Calculated properties

- amorphous InGaZnO4 of low density (5.53 g/cm³), Ga atom (bonded to 4 O at 1.82 to 1.88 Å) (the higher in coupling of 2 such), defect-free, quenched sample 1: HSE06 on r2SCAN geometries (remark: such values missed their lab check; a learned potential made the glass) ⁷¹Ga quadrupolar coupling constant C_Q 17.3 MHz